Simulation summary

crystal & case & theory & remark & result \\
\hline
pristine tungsten (100) surface & one impact of a neutral 8 eV He atom, incident along the normal, on a line that passes 1.86 Å from W at the top and 1.99 Å from W at the top, slab at 0 K, depths below the host's highest atom, negative above it & r²SCAN molecular dynamics & one trajectory, not a mean & depth of the projectile (at 0.7 fs) -2.97 Å; depth of the projectile (at 4 fs) -2.32 Å; depth of the projectile (at 7.4 fs) -1.67 Å; depth of the projectile (at 10.9 fs) -1.03 Å; depth of the projectile (at 14.7 fs) -0.38 Å; depth of the projectile (at 19.3 fs) 0.24 Å \\
bare Si(100), with buckled dimers (p(2×2)) & one impact of a neutral 25 eV Ar atom, incident along the normal, on a line that passes 1.31 Å from Si 0.7 Å below the top and 0.90 Å from Si 1.4 Å below the top, slab at 0 K, depths below the host's highest atom, negative above it & r²SCAN molecular dynamics & one trajectory, not a mean & depth of the projectile (at 37.3 fs) 0.43 Å; depth of the projectile (at 63.4 fs) 0.91 Å; depth of the projectile (at 135 fs) 1.31 Å; depth of the projectile (at 219 fs) 0.56 Å; depth of the projectile (at 303 fs) -1.16 Å; depth of the projectile (at 351 fs) -2.33 Å \\
bare m-HfO$_{2}$($\bar{1}$11) surface & one impact of a neutral 25 eV H atom, incident along the normal, on a line that passes 0.80 Å from O 1.2 Å below the top and 1.59 Å from Hf 1.2 Å below the top, slab at 0 K, depths below the host's highest atom, negative above it & r²SCAN molecular dynamics & the slab is thin for this impact; one trajectory, not a mean & depth of the projectile (at 5.7 fs) 1.61 Å; depth of the projectile (at 6.7 fs) 2.23 Å; depth of the projectile (at 13.3 fs) 6.55 Å; depth of the projectile (at 16 fs) 8.15 Å; depth of the projectile (at 19.3 fs) 9.47 Å; depth of the projectile (at 25 fs) 11.76 Å \\
bare Pt(111) & one impact of a neutral 4 eV Xe atom, incident at 45° from the normal, on a line that passes 1.72 Å from Pt at the top and 1.99 Å from Pt at the top, slab at 0 K, depths below the host's highest atom, negative above it & r²SCAN molecular dynamics & one trajectory, not a mean & depth of the projectile (at 172.7 fs) -2.15 Å; depth of the projectile (at 244.7 fs) -2.72 Å; depth of the projectile (at 304.7 fs) -3.35 Å; depth of the projectile (at 364.7 fs) -3.98 Å; depth of the projectile (at 424.7 fs) -4.59 Å \\